Q: What does LDA on r²SCAN+rVV10 geometries give for a free-standing (-101) film of 8 cation layers cut from monoclinic (P21/c) HfO2 (with 1 × (O replaced by 2 F) on each face per 35 Å² cell) (remark: not checked against measurements)?
A: The surface energy per unit area (mean of both faces, relative to the crystal and free HF and H2O at 0 K) is 0.4 J m-2, the energy with respect to the bulk monoclinic (P21/c) phase and isolated HF and H$_2$O molecules at 0 K is 117.2 meV per cation, the reaction energy ΔE$_r$ of the pristine film with HF, releasing H$_2$O, per O replaced by 2 F (negative if favourable) is -2.772 eV and the absolute electrostatic potential energy difference between the vacuum regions on either side of the slab is 0.00 eV.